{"formula": "CdHg₂Se₃", "sg": "Cmc2₁", "xc": "PBEsol", "calculated bandgap [eV]": 0.0}
{"formula": "In₂Al₂PSb₃", "sg": "P1", "case": "arsenic incorporated on the antimony sublattice (As(Sb)) (site 1 of 3), 1 in 12", "xc": "HSE06", "calculated largest energy gap near the Fermi level [eV]": 0.796, "calculated energy separation between the highest filled and lowest empty states [eV]": 0.796}
{"formula": "Cu2CdSiS4", "sg": "I-42m", "case": "(100) surface, 8.1 Å film", "xc": "r2SCAN", "IP [eV]": 5.7}
{"formula": "Hf2ZrNb2S10", "sg": "P3m1", "case": "V substituting for Nb (site 1 of 2), 1 in 6", "xc": "rVV10", "energy of substitution [eV]": 0.5}